Computed values

single P adatom on 1L-MoSe2; r2SCAN+rVV10; distance to the nearest Se atom (at the easiest hop's saddle) 2.33 Å; height above the clean surface's outermost atom (at the easiest hop's saddle) 1.77 Å; Bader charge (at the easiest hop's saddle) 0.06 e; magnitude of its Hirshfeld spin moment (at the easiest hop's saddle) 0.28 μB
a single Mg adatom on monolayer WSe2; r2SCAN+rVV10; distance to the nearest Se atom (at its lowest site) 3.10 Å; height above the clean surface's outermost atom (at its lowest site) 2.45 Å; Bader charge (at its lowest site) 0.47 e; magnitude of its Hirshfeld spin moment (at its lowest site) 0.00 μB